ordered In₀.₈Al₀.₂P [R3m]
functional: PBE+D3(BJ)
arithmetic mean of the Voigt and Reuss shear moduli: 33.17 GPa
modulus of elasticity (Hill average): 85.70 GPa
elastic stiffness coefficient c11: 119.8 GPa
elastic stiffness coefficient c12: 46.32 GPa

AlIn₂GaO₆ [R3]
functional: MACE-MPA-0 (machine-learned potential)
arithmetic mean of the Voigt and Reuss shear moduli: 81.32 GPa
modulus of elasticity (Hill average): 210.1 GPa
elastic stiffness coefficient c11: 320.3 GPa
elastic stiffness coefficient c12: 146.1 GPa
elastic stiffness coefficient c13: 91.98 GPa
elastic stiffness coefficient c33: 241.4 GPa

L10 NiPt [P4/mmm]
functional: MEAM (force field)
arithmetic mean of the Voigt and Reuss shear moduli: 84.62 GPa
modulus of elasticity (Hill average): 226.3 GPa

InGa₄Al₃SbAs₇ [Pm]
functional: PET-OMat-S (machine-learned potential)
arithmetic mean of the Voigt and Reuss shear moduli: 34.32 GPa
modulus of elasticity (Hill average): 85.86 GPa
highest Γ-point phonon frequency of the simulation cell: 352.9 cm-1
ΔH_mix relative to InGa₄Al₃As₈ (Pm) and InGa₄Al₃Sb₈ (Pm): 19.19 meV atom⁻¹

cubic perovskite CsHgF3 [Pm-3m]
functional: PW91
arithmetic mean of the Voigt and Reuss shear moduli: 16.94 GPa
modulus of elasticity (Hill average): 46.03 GPa
elastic stiffness coefficient c11: 93.86 GPa
elastic stiffness coefficient c12: 34.28 GPa
elastic stiffness coefficient c44: 11.40 GPa

Fe₂NiO₃ [I4/mmm]
functional: PET-OMat-S (machine-learned potential)
arithmetic mean of the Voigt and Reuss shear moduli: 42.64 GPa
modulus of elasticity (Hill average): 116.8 GPa
elastic stiffness coefficient c11: 210.7 GPa
elastic stiffness coefficient c12: 101.8 GPa
elastic stiffness coefficient c13: 134.2 GPa
elastic stiffness coefficient c33: 190.5 GPa

ZnCuRh₄O₈ [F4̄3m]
functional: MACE-MPA-0 (machine-learned potential)
arithmetic mean of the Voigt and Reuss shear moduli: 40.79 GPa
modulus of elasticity (Hill average): 112.7 GPa
highest Γ-point phonon frequency of the simulation cell: 523.4 cm-1
ΔH_mix relative to ZnRh₂O₄ (Fd3̄m) and CuRh₂O₄ (Fd3̄m): -7.367 meV atom⁻¹
Poisson's ratio νH in the Hill approximation: 0.381
longitudinal sound velocity vl (polycrystalline): 5.554 km s⁻¹

HgZn3TeSe3 [Cm]
functional: Stillinger-Weber (force field)
arithmetic mean of the Voigt and Reuss shear moduli: 27.44 GPa
modulus of elasticity (Hill average): 72.33 GPa
highest Γ-point phonon frequency of the simulation cell: 315.1 cm-1
ΔH_mix relative to HgZn₃Se₄ (Cm) and HgZn₃Te₄ (Cm): 17.58 meV atom⁻¹
Poisson's ratio νH in the Hill approximation: 0.318
longitudinal sound velocity vl (polycrystalline): 4.067 km s⁻¹

CoNi₃ [I4/mmm]
functional: PET-OMat-S (machine-learned potential)
arithmetic mean of the Voigt and Reuss shear moduli: 96.86 GPa
modulus of elasticity (Hill average): 248.8 GPa
elastic stiffness coefficient c11: 269.4 GPa
elastic stiffness coefficient c12: 153.6 GPa
elastic stiffness coefficient c13: 152.8 GPa
elastic stiffness coefficient c33: 270.8 GPa

MnS2 [P-1]
functional: PET-OMat-S+D3(BJ) (machine-learned potential)
arithmetic mean of the Voigt and Reuss shear moduli: 33.47 GPa
modulus of elasticity (Hill average): 82.37 GPa
Poisson's ratio νH in the Hill approximation: 0.231

Al₂B₄PN₅ [C222]
functional: MACE-MPA-0 (machine-learned potential)
arithmetic mean of the Voigt and Reuss shear moduli: 118.2 GPa
modulus of elasticity (Hill average): 300.0 GPa
highest Γ-point phonon frequency of the simulation cell: 818.1 cm-1
ΔH_mix relative to AlB₂N₃ (I4̄m2) and AlB₂P₃ (I4̄m2): 180.5 meV atom⁻¹
Poisson's ratio νH in the Hill approximation: 0.269
empirically predicted hardness HV: 17.86 GPa

B₂AsN [P4̄m2]
functional: GGA-PBEsol
arithmetic mean of the Voigt and Reuss shear moduli: 174.6 GPa
modulus of elasticity (Hill average): 408.3 GPa
ΔH_mix relative to BAs (F4̄3m) and BN (F4̄3m): 715.8 meV atom⁻¹
Poisson's ratio νH in the Hill approximation: 0.170
longitudinal sound velocity vl (polycrystalline): 9.514 km s⁻¹
transverse wave speed cT in a polycrystalline solid: 6.001 km s⁻¹

YMn₆SnGe₅ [P6̄m2]
functional: MACE-MPA-0 (machine-learned potential)
arithmetic mean of the Voigt and Reuss shear moduli: 77.68 GPa
modulus of elasticity (Hill average): 186.2 GPa
highest Γ-point phonon frequency of the simulation cell: 282.3 cm-1
ΔH_mix relative to YMn₆Sn₆ (P6/mmm) and YMn₆Ge₆ (P6/mmm): 14.58 meV atom⁻¹
Poisson's ratio νH in the Hill approximation: 0.199
longitudinal sound velocity vl (polycrystalline): 5.235 km s⁻¹

CdHfAs₂O₈ [I4̄m2]
functional: MACE-MPA-0 (machine-learned potential)
arithmetic mean of the Voigt and Reuss shear moduli: 49.22 GPa
modulus of elasticity (Hill average): 131.6 GPa
elastic stiffness coefficient c11: 204.4 GPa
elastic stiffness coefficient c12: 52.02 GPa
elastic stiffness coefficient c13: 109.1 GPa
elastic stiffness coefficient c33: 336.6 GPa

rock-salt calcium telluride [Fm3̄m]
functional: GGA-PBEsol
arithmetic mean of the Voigt and Reuss shear moduli: 25.38 GPa
modulus of elasticity (Hill average): 63.01 GPa
elastic stiffness coefficient c11: 94.15 GPa
elastic stiffness coefficient c12: 13.86 GPa
elastic stiffness coefficient c44: 18.51 GPa
Poisson's ratio νH in the Hill approximation: 0.241

Ba₂N₂C₂S₂ICl [Pm]
functional: MACE-MPA-0+D3(BJ) (machine-learned potential)
arithmetic mean of the Voigt and Reuss shear moduli: 9.57 GPa
modulus of elasticity (Hill average): 26.00 GPa
highest Γ-point phonon frequency of the simulation cell: 2100 cm-1
ΔH_mix relative to BaNCSCl (P21/m) and BaNCSI (P21/m): 16.60 meV atom⁻¹
Poisson's ratio νH in the Hill approximation: 0.358
longitudinal sound velocity vl (polycrystalline): 3.497 km s⁻¹

TaNbCo4 [P-3m1]
functional: MACE-MPA-0 (machine-learned potential)
arithmetic mean of the Voigt and Reuss shear moduli: 67.39 GPa
modulus of elasticity (Hill average): 183.0 GPa
elastic stiffness coefficient c11: 329.4 GPa
elastic stiffness coefficient c12: 172.7 GPa
elastic stiffness coefficient c13: 160.9 GPa
elastic stiffness coefficient c33: 292.5 GPa

Mg2CdZnCu2O6 [Cm]
functional: MACE-MPA-0 (machine-learned potential)
arithmetic mean of the Voigt and Reuss shear moduli: 26.15 GPa
modulus of elasticity (Hill average): 72.67 GPa
highest Γ-point phonon frequency of the simulation cell: 517.1 cm-1
ΔH_mix relative to Mg₂CdZn₃O₆ (Cm) and Mg₂CdCu₃O₆ (Cm): 12.48 meV atom⁻¹
Poisson's ratio νH in the Hill approximation: 0.390
longitudinal sound velocity vl (polycrystalline): 5.459 km s⁻¹

CaAlBSnO₆ [R3]
functional: SevenNet-0 (machine-learned potential)
remark: doubtful: the cell is unstable against strain in DFT
arithmetic mean of the Voigt and Reuss shear moduli: 21.54 GPa
modulus of elasticity (Hill average): 60.10 GPa
Poisson's ratio νH in the Hill approximation: 0.395
longitudinal sound velocity vl (polycrystalline): 5.607 km s⁻¹
transverse wave speed cT in a polycrystalline solid: 2.335 km s⁻¹
Debye characteristic temperature from elastic data: 340.7 K

CoPtNi6Si8 [Pm]
functional: PET-OMat-S (machine-learned potential)
arithmetic mean of the Voigt and Reuss shear moduli: 67.73 GPa
modulus of elasticity (Hill average): 179.4 GPa
highest Γ-point phonon frequency of the simulation cell: 435.3 cm-1
ΔH_mix relative to PtNi₃Si₄ (Pm) and CoNi₃Si₄ (Pm): -3.534 meV atom⁻¹
Poisson's ratio νH in the Hill approximation: 0.325
longitudinal sound velocity vl (polycrystalline): 6.148 km s⁻¹

NiIrSi₂ [Pmn2₁]
functional: PET-OMat-S (machine-learned potential)
arithmetic mean of the Voigt and Reuss shear moduli: 83.43 GPa
modulus of elasticity (Hill average): 217.7 GPa
Poisson's ratio νH in the Hill approximation: 0.305
longitudinal sound velocity vl (polycrystalline): 5.617 km s⁻¹
transverse wave speed cT in a polycrystalline solid: 2.977 km s⁻¹
Debye characteristic temperature from elastic data: 415.6 K

In₂AlGaS₆ [R3]
functional: PET-MAD-S 1.6+D3(BJ) (machine-learned potential)
arithmetic mean of the Voigt and Reuss shear moduli: 32.97 GPa
modulus of elasticity (Hill average): 88.43 GPa
highest Γ-point phonon frequency of the simulation cell: 377.7 cm-1
ΔH_mix relative to InGaS₃ (R32) and InAlS₃ (R32): -0.095 meV atom⁻¹
Poisson's ratio νH in the Hill approximation: 0.341
longitudinal sound velocity vl (polycrystalline): 5.584 km s⁻¹

Sc3Al2N5 [Immm]
functional: r²SCAN
arithmetic mean of the Voigt and Reuss shear moduli: 164.0 GPa
modulus of elasticity (Hill average): 397.7 GPa
Poisson's ratio νH in the Hill approximation: 0.213
longitudinal sound velocity vl (polycrystalline): 10.31 km s⁻¹
transverse wave speed cT in a polycrystalline solid: 6.232 km s⁻¹
Debye characteristic temperature from elastic data: 946.4 K

ordered Cs₀.₂₅K₀.₇₅Cl [R3̄m]
functional: PET-OMat-S (machine-learned potential)
arithmetic mean of the Voigt and Reuss shear moduli: 8.14 GPa
modulus of elasticity (Hill average): 20.61 GPa
elastic stiffness coefficient c11: 24.33 GPa
elastic stiffness coefficient c12: 8.16 GPa
elastic stiffness coefficient c13: 11.03 GPa
elastic stiffness coefficient c33: 23.58 GPa

magnesium germanium nitride (MgGeN₂) [P3m1]
functional: PET-OMat-S (machine-learned potential)
arithmetic mean of the Voigt and Reuss shear moduli: 71.26 GPa
modulus of elasticity (Hill average): 179.7 GPa
elastic stiffness coefficient c11: 229.4 GPa
elastic stiffness coefficient c12: 89.48 GPa
elastic stiffness coefficient c13: 51.42 GPa
elastic stiffness coefficient c33: 285.4 GPa

ordered Sn₀.₇₅Si₀.₂₅ [P4̄m2]
functional: SevenNet-l3i5 (machine-learned potential)
arithmetic mean of the Voigt and Reuss shear moduli: 15.43 GPa
modulus of elasticity (Hill average): 41.30 GPa
mixing enthalpy (reference states: Si and Sn, both in space group Fd3̄m): 110.1 meV atom⁻¹

Ce₃ZrO₈ [Pm3̄m]
functional: SevenNet-l3i5 (machine-learned potential)
arithmetic mean of the Voigt and Reuss shear moduli: 75.56 GPa
modulus of elasticity (Hill average): 199.9 GPa
highest Γ-point phonon frequency of the simulation cell: 581.9 cm-1
Poisson's ratio νH in the Hill approximation: 0.323
longitudinal sound velocity vl (polycrystalline): 6.515 km s⁻¹
transverse wave speed cT in a polycrystalline solid: 3.334 km s⁻¹

Lu₂GeSiO₇ [Cm]
functional: MACE-MPA-0 (machine-learned potential)
arithmetic mean of the Voigt and Reuss shear moduli: 61.27 GPa
modulus of elasticity (Hill average): 161.5 GPa
highest Γ-point phonon frequency of the simulation cell: 993.7 cm-1

Hf₂NbTaTiC₅ [Imm2]
functional: PET-MAD-S 1.6 (machine-learned potential)
arithmetic mean of the Voigt and Reuss shear moduli: 173.7 GPa
modulus of elasticity (Hill average): 421.5 GPa
highest Γ-point phonon frequency of the simulation cell: 616.4 cm-1
ΔH_mix relative to Hf₂NbTi₂C₅ (Imm2) and Hf₂NbTa₂C₅ (Imm2): -16.43 meV atom⁻¹
Poisson's ratio νH in the Hill approximation: 0.214
longitudinal sound velocity vl (polycrystalline): 6.672 km s⁻¹

AuPb2Sn2 [Aea2]
functional: PET-MAD-S 1.6 (machine-learned potential)
arithmetic mean of the Voigt and Reuss shear moduli: 8.71 GPa
modulus of elasticity (Hill average): 24.55 GPa

Ca₂Mg₄AsBi₃ [P3m1]
functional: PET-OMat-S (machine-learned potential)
arithmetic mean of the Voigt and Reuss shear moduli: 22.70 GPa
modulus of elasticity (Hill average): 56.92 GPa
elastic stiffness coefficient c11: 70.00 GPa
elastic stiffness coefficient c12: 27.63 GPa
elastic stiffness coefficient c13: 22.66 GPa
elastic stiffness coefficient c33: 62.04 GPa

YScN₂ [Pmmn]
functional: LDA
arithmetic mean of the Voigt and Reuss shear moduli: 145.5 GPa
modulus of elasticity (Hill average): 351.2 GPa
Poisson's ratio νH in the Hill approximation: 0.207
longitudinal sound velocity vl (polycrystalline): 8.549 km s⁻¹
transverse wave speed cT in a polycrystalline solid: 5.198 km s⁻¹
Debye characteristic temperature from elastic data: 737.2 K